First-principles data

## bare Ru(0001), surface Ru atom (bonded to 9 Ru, and to N of the adsorbate; 0.1 Å above the adsorbate-free surface's top heavy atom; one of 2 alike) beside the adsorbed product of the step Hf(NMe2)4 → Hf(NMe2)3* + NMe2*, coverage 0.99 per nm²
r2SCAN+rVV10 results
remark: the product may have lower forms
shortest Ru–Ru bond: 2.58 Å
maximum Ru–Ru bond length: 2.81 Å
interatomic distance of the Ru-N bond (substrate to adsorbate): 2.21 Å

## a-HfO$_2$ on a-InGa$_3$Zn$_2$O$_8$, In atom (bonded to 4 O at 2.06 to 2.49 Å and 1 N at 2.17 Å; bonded to the added N; 6.0 Å into the amorphous InGa3Zn2O8 from the interface) at an O vacancy with added N (charge 0; spin moment 1 μB; 6.4 Å into the amorphous InGa3Zn2O8 from the interface) in a stack
HSE06 ΔSCF results
remark: atoms' shifts narrowly missed their lab check; one small model of the interface; the mean of any spin-split line
ΔE$_B$(In 3d) relative to the same atom in the defect-free system: -0.15 eV

## α-PbO$_2$-structured TiO$_2$ with 1 Sc_Ti and 1 Ta_Ti substitutions in 8 formula units, stress-free, lowest-energy arrangement identified
r2SCAN+rVV10 results
remark: this method missed its lab check; these methods wrongly put other TiO2 phases below rutile; the α-PbO2-type cell's phonons weren't tested
total energy with respect to the rutile phase: -33.6 meV per formula unit

## Ni(iPr-dad)2 adsorbed on Si-terminated NiSi2(111), iPr-dad: 1,4-diisopropyl-1,4-diazabutadiene
r2SCAN+rVV10//rev-vdW-DF2 results
remark: the same calculation in rev-vdW-DF2 missed its lab check
ΔE$_{ads}$ (negative for stable adsorption): -1.39 eV
ΔE$_{form}$ (ref. Ni(s), CH$_4$(g), NH$_3$(g), H$_2$(g)): 16.49 eV

## H-covered Ni(111) at a coverage of 19.2 H atoms/nm², starting from the clean surface, reaction H(g) → H(surface), A = 0.62 nm² per surface cell
r2SCAN+rVV10 results
remark: this method missed its lab check
mean ΔE$_{rxn}$ from zero up to this coverage: -2.90 eV

## ZrO$_2$ (Pca2$_1$, No. 29), substitutional Ir impurity at the Zr site
r2SCAN with HSE06 band edges results
remark: spin-orbit coupling matters here, and is left out; less sure for a partly filled d or f shell; the host's gap may be too narrow
transition level ε(3−/−) measured from the VBM: 3.85 eV
transition level ε(3−/−) measured down from the CBM: 1.65 eV

## isolated Cu adatom on clean m-HfO$_2$(-111)
PBEsol results
remark: the same calculation in r2SCAN+rVV10 missed its lab check on metal adatoms
ΔE$_{ads}$ from the free atom (negative = exothermic): -1.506 eV

## the aqueous equilibrium [Mg(H2O)6]²⁺ + C4H4O6²⁻ ⇌ [Mg(C4H4O6)(H2O)5] + H2O, ligand, in any protonation state: L-tartrate
r2SCAN-D4/SMD//B3LYP-D4 with no outer waters results
remark: the same calculation in ωB97M-V/SMD missed its lab check; the method's mean absolute error on like measurements is 8.8 log units
common logarithm of the equilibrium binding constant at 25 °C: 8.1

## amorphous Al$_2$O$_3$ layer between TaN(001) electrodes, int. 2
PBEsol results
remark: one small model of the interface; the same calculation in HSE06 failed its lab check on electron barriers
metal/oxide valence band offset, E$_F$ − E$_V$(oxide): 3.31 eV

## decomposition of chemisorbed or physisorbed CH$_2$CHCH$_2$ to surface-bound CH$_2$CHCH and H on Ni/Si-terminated NiSi(111)
rev-vdW-DF2 results
remark: this method missed its lab check; the barrier may be too low, as DFT didn't follow the whole path
activation energy (E$_a$) relative to the adsorbed reactant state: 1.31 eV

## Si-doped t-HfO$_2$ (P42/nmc) with 3.12% cation substitution and 3.12% of O sites vacant, the vacancies left uncompensated, relaxed lattice parameters and positions (zero stress), one Hf$_{31}$SiO$_{62}$ SQS, no configurational averaging
HSE06 on r2SCAN+rVV10 geometries results
remark: not checked against measurements
highest occupied electronic level measured from that of the polar Pca2_1 structure, with energies lined up at the anions: -0.41 eV
conduction-band offset relative to the polar Pca21 phase (anion-aligned): -0.06 eV

## O interstitial in 3:1:2 (In:Ga:Zn) amorphous In-Ga-Zn oxide, where the defect of charge 0 is a peroxide species, first O coordinated to Ga at 1.89 Å and In at 2.25 Å, second to In at 2.29 and 2.31 Å, E$_F$ at the bottom of the conduction band, with respect to 1/2 O$_2$
DD-PBE0 results
remark: a learned potential made the glass; not checked against measurements, and a related check on crystals missed; a single hole may be bound too weakly; one site in one model; a lower form of another sort isn't counted
E$_{form}$, charge state -1: 0.58 eV

## bare W(110), MoF6 adsorbed on a full inhibitor layer of trimethoxy(propyl)silane (bound by Si(nPr)(OMe)3 → SiC5H13O2* + CH2O* + ½ H2; 2.0 per nm²), less one molecule per cell,, 1.48 nm² cell
r2SCAN+rVV10 results
remark: not checked against measurements; the reference layer relaxed to a lower form
energy of molecular adsorption, with negative values meaning bound: -4.17 eV

## pair of neutral Ga and Tc atoms in vacuum, lowest-energy state found, with respect to the isolated atoms
scalar-relativistic r2SCAN results
remark: not checked against measurements
E$_{int}$ at R = 0.7 Å: 603.7 eV
E$_{int}$ at R = 0.8 Å: 358.7 eV
E$_{int}$ at R = 0.9 Å: 222.9 eV

## gaseous Mg(CF3)Cl, name: chloro(trifluoromethyl)magnesium
ωB97M-V without VV10//ωB97X-D3(BJ) results
permanent dipole moment (PDM): 0.90 D

## reaction 2 TaBr5(g) + 13/3 [Al(CH3)2Cl]2(g) → Ta2Al(s) + 13/3 Al(CH3)Cl2(g) + 10/3 AlBr3(g) + 13 CH3(g)
CCSD(T) with measured sublimation enthalpies and rev-vdW-DF2's formation energy of the solid results
Δ$_r$H(298 K): 24.25 eV